{"compound": "amorphous SiO2 with 4.1 OH per nm²", "system": "reaction O-H* + (O)2SiHCl* → (O)3SiH* + HCl (later ligand exchange; following O-H* + SiHCl3 → O-SiHCl2* + HCl and then O-H* + O-SiHCl2* → (O)2SiHCl* + HCl; the grafted Si is bonded to two O of the surface), 1.45 nm² cell", "method": "rev-vdW-DF2//r2SCAN+rVV10", "remark": "not checked against measurements; may be largely strain; one patch of a glass that a learned potential made", "reaction energy including product desorption [eV]": 1.83, "reaction energy ΔE before by-product desorption, products adsorbed [eV]": 1.62, "E_des (product) [eV]": 0.21}